Calculated properties

Formula & Case & Method & Remark & Result \\
\hline
Σ35 (513)[11-2] symmetric tilt grain boundary in bcc Ta & - & PBEsol+SOC + Landauer transport & the same calculation in r2SCAN missed its lab check; may depend on the cell's size & specific resistance (resistance × area) 0.955 fΩ m²; ⟨R⟩, average electron reflection probability 62.8 %; ballistic Landauer conductance per unit area 0.6574 ×10¹⁵ S/m² \\
Σ49 (853)[-111] symmetric tilt grain boundary in bcc W & - & PBEsol + Landauer transport & the same calculation in r2SCAN missed its lab check & specific resistance (resistance × area) 1.17 fΩ m²; ⟨R⟩, average electron reflection probability 51.7 %; ballistic Landauer conductance per unit area 0.4430 ×10¹⁵ S/m² \\
Σ17(410) coincidence site lattice boundary between fcc rhodium grains tilted symmetrically about [001] & - & r2SCAN + Landauer transport & this method missed its lab check; may not be converged & specific resistance (resistance × area) 0.406 fΩ m²; ⟨R⟩, average electron reflection probability 49.0 %; ballistic Landauer conductance per unit area 1.208 ×10¹⁵ S/m² \\
CsCl-structured NiAl(110) on both sides of 6.9 O atoms per square nanometre & written bottom/top, parallel close-packed rows & r2SCAN + Landauer transport & this method missed its lab check on sharp joins of pure metals; an idealized interface & specific resistance (resistance × area) 1.76 fΩ m²; ⟨R⟩, average electron reflection probability 64.4 %; ballistic Landauer conductance per unit area 0.3657 ×10¹⁵ S/m² \\
Σ53 (6-41)[11-2] symmetric tilt grain boundary in bcc Mo & - & r2SCAN + Landauer transport & this method missed its lab check; may not be converged & specific resistance (resistance × area) 0.795 fΩ m²; ⟨R⟩, average electron reflection probability 48.6 %; ballistic Landauer conductance per unit area 0.6112 ×10¹⁵ S/m² \\
the Σ33 (225)[1-10] symmetric tilt grain boundary in fcc Al & - & r2SCAN + Landauer transport & this method missed its lab check; a lower structure may exist; may depend on the cell's size; the boundary changed form in its last relaxation & specific resistance (resistance × area) 0.396 fΩ m²; ⟨R⟩, average electron reflection probability 36.1 %; ballistic Landauer conductance per unit area 0.9121 ×10¹⁵ S/m² \\
Σ77 (645)[11-2] symmetric tilt grain boundary in fcc Cu & - & LAK + Landauer transport & the same calculation in r2SCAN missed its lab check & specific resistance (resistance × area) 0.202 fΩ m²; ⟨R⟩, average electron reflection probability 18.5 %; ballistic Landauer conductance per unit area 0.9112 ×10¹⁵ S/m² \\
Al substituting for Ru at the asymmetric 52.2° grain boundary (3 -4 0)/(2 -11 10) (Σ75) in CsCl-type RuAl & lowest arrangement found, 3.0 antisite atoms per nm² & PBEsol + Landauer transport & the same calculation in r2SCAN missed its lab check on pure metals' clean boundaries & specific resistance (resistance × area) 1.97 fΩ m²; mean electron reflection probability for incidence from the (3 -4 0) grain 72.8 %; mean electron reflection probability for incidence from the (2 -11 10) grain 72.9 %; ballistic Landauer conductance per unit area 0.3706 ×10¹⁵ S/m² \\
Σ41 (443)[1-10] symmetric tilt grain boundary in fcc Ir & - & PBEsol+SOC + Landauer transport & the same calculation in r2SCAN missed its lab check; a lower structure may exist & specific resistance (resistance × area) 0.560 fΩ m²; ⟨R⟩, average electron reflection probability 50.6 %; ballistic Landauer conductance per unit area 0.9039 ×10¹⁵ S/m² \\
Cu substituting for Al at the asymmetric 31° grain boundary (-5 -3 4)/(-3 2 1) in θ-CuAl2 & energetically preferred among the arrangements tried, N_antisite/A = 7.25 nm⁻² & LAK + Landauer transport & the same calculation in r2SCAN missed its lab check on pure metals' clean boundaries; may depend on the cell's size & specific resistance (resistance × area) 1.39 fΩ m²; mean electron reflection probability for incidence from the (-5 -3 4) grain 57.0 %; mean electron reflection probability for incidence from the (-3 2 1) grain 55.6 %; ballistic Landauer conductance per unit area 0.4059 ×10¹⁵ S/m² \\